We ran PET-OMat-S (machine-learned potential) on the cubic CoInIrSc(110) surface (F-43m) (film 4.4 angstroms in thickness) and found that its surface formation energy is 1.28 J m⁻². When Ge<sub>Pb</sub> (3-fold site) in tetragonal O<sub>4</sub>Pb<sub>3</sub> (sublattice concentration 1/12) is calculated with TM (remark: doubtful: it includes the strain energy of another functional's geometry), the substitution energy E<sub>sub</sub> is -0.07 eV.